DFT results

Crystal  System  Functional  Remark  Result
glassy N₅₇.₁₄Si₄₂.₈₆  interstitial Ag atom (Agᵢ)  HSE06  this method failed its lab check in oxides; a learned potential made the glass  standard deviation of the (+1/0) trap level above EV among sites 0.36 eV; standard deviation of the (0/-1) trap level above EV among sites 0.62 eV; standard deviation of the (+1/-1) trap level above EV among sites 0.45 eV
glassy O₇₁.₄₃Ta₂₈.₅₇  C-for-Ta substitution (CTa)  HSE06  this method failed its lab check; a learned potential made the glass  standard deviation of the (-1/-3) trap level above EV among sites 0.40 eV
glassy O₆₆.₆₇Hf₃₃.₃₃  interstitial Ru atom (Ruᵢ)  HSE06  this method failed its lab check; a learned potential made the glass  standard deviation of the (+4/+3) trap level above EV among sites 0.30 eV; standard deviation of the (+3/+2) trap level above EV among sites 0.21 eV; standard deviation of the (+2/+1) trap level above EV among sites 0.24 eV; standard deviation of the (+1/0) trap level above EV among sites 0.17 eV; standard deviation of the (+2/0) trap level above EV among sites 0.13 eV
glassy O₆₃.₆₄Zr₁₈.₁₈Al₁₈.₁₈  Sc-for-Al substitution (ScAl)  HSE06  this method failed its lab check; a learned potential made the glass; the carrier often lies away from the defect  standard deviation of the (+1/0) trap level above EV among sites 0.17 eV; standard deviation of the (0/-1) trap level above EV among sites 0.18 eV
melt-quenched amorphous In₀.₁₄₂₉Ga₀.₁₄₂₉Zn₀.₁₄₂₉O₀.₅₇₁₄  vacancy on the In site  HSE06  this method failed its lab check; a learned potential made the glass  standard deviation of the (-1/-2) trap level above EV among sites 0.27 eV; standard deviation of the (-2/-3) trap level above EV among sites 0.15 eV; standard deviation of the (-1/-3) trap level above EV among sites 0.16 eV
amorphous SrTiO3  holes trapped by the film itself  HSE06  this method failed its lab check; a learned potential made the glass  standard deviation of the (+2/+1) trap level above EV among sites 0.33 eV; standard deviation of the (+1/0) trap level above EV among sites 0.10 eV; standard deviation of the (+2/0) trap level above EV among sites 0.18 eV
glassy Al₅₀N₅₀  Ta-for-Al substitution (TaAl)  HSE06  this method failed its lab check in oxides; a learned potential made the glass  standard deviation of the (+2/+1) trap level above EV among sites 0.37 eV; standard deviation of the (+1/0) trap level above EV among sites 0.29 eV; standard deviation of the (0/-1) trap level above EV among sites 0.15 eV; standard deviation of the (+2/0) trap level above EV among sites 0.26 eV
amorphous LaAlO3  electrons trapped by the film itself  HSE06  this method failed its lab check; a learned potential made the glass; often metastable  standard deviation of the (-1/-2) trap level above EV among sites 0.33 eV